| Formula | Symmetry | Case | Method | Remark | ΔHf (EF = E_VBM + Eg/2) [eV] |
|---|---|---|---|---|---|
| orthorhombic Sc₃GaTe₆ | Cmc2₁ | N_{Te} defect, 8b (0.16 0.04 0.3), allowed μi giving the lowest defect E_form | r2SCAN+rVV10 with HSE06 band edges | - | 1.55 |
| MgBe2Te3 | Cc | Pr on Mg's site, in the growth that favours it most | r2SCAN+rVV10 with HSE06 band edges | further charges may be stable | 2.27 |
| monoclinic Bi₁₄Mo₅O₃₆ | C2 | Oᵢ defect, at the defect's most favorable μ limit | r2SCAN with HSE06 band edges | further charges may be stable | 0.99 |
| ScInO3 | R-3 | Sc on In's site, in the growth that favours it most | r2SCAN with HSE06 band edges | - | 0.05 |
| rhombohedral ordered Cd₀.₈Zn₀.₂S | R3m | Cd_{Zn} defect, at the defect's most favorable μ limit | r2SCAN with HSE06 band edges | Its formation energy is below zero at every Fermi level, so either the crystal takes up this defect in bulk, or a competing phase that would limit it isn't listed | -0.29 |
| cubic double perovskite Ba₂ScTaO₆ | - | Ti_{Ta} defect, at the defect's most favorable μ limit | r2SCAN with HSE06 band edges | - | -0.69 |
| orthorhombic SiAs2 | Pbam | P on As's site, site 4g at 0.17 0.29 0, in the growth that favours it most | r2SCAN+rVV10 with HSE06 band edges | - | -0.05 |
| tetragonal Cd₃BeS₄ | I4̄2m | Cdᵢ defect, at the defect's most favorable μ limit | r2SCAN with HSE06 band edges | - | 1.73 |